DFT results

Task: estimate the rev-vdW-DF2 on r2SCAN+rVV10 geometries result for the reaction Si-H + H2O → Si-OH + H2 of one molecule with one Si-H bond in amorphous Si36N22C28H54 (SiCN:H, [H] = 39 at.%) (scission of one typical 1.5 Å bond, first shell of attacked Si: 1 H + 1 N + 2 C, of departing H: 1 Si) (remark: the same calculation in r2SCAN+rVV10 missed its lab check on reaction energies; the glass is a bond-switching model).
Answer: ΔEr (free gas + empty glass → reacted glass + free gaseous byproduct, < 0 if favorable) -1.02 eV